{"formula": "SeCl(SH) → SeCl + SH (gas phase)", "xc": "ωB97M-V//ωB97X-D3(BJ)", "remark": "not checked against measurements", "ΔE_diss(0 K) [eV]": 2.35}
{"formula": "the gas-phase dissociation InI → In + I", "xc": "B2GP-PLYP-D3(BJ)//ωB97X-D3(BJ)", "remark": "not checked against measurements", "ΔE_diss(0 K) [eV]": 3.32}
{"formula": "ReO(OH) → ReO + OH (gas phase)", "xc": "CCSD(T)//ωB97X-D3(BJ)", "remark": "not checked against measurements; some of this molecule's thresholds have a large triples correction; a ground state's spin is unsure; lacks the spin-orbit correction", "ΔE_diss(0 K) [eV]": 4.97}
{"formula": "InF2Cl → InFCl + F (gas phase)", "xc": "CCSD(T)//ωB97X-D3(BJ)", "remark": "not checked against measurements", "ΔE_diss(0 K) [eV]": 4.49}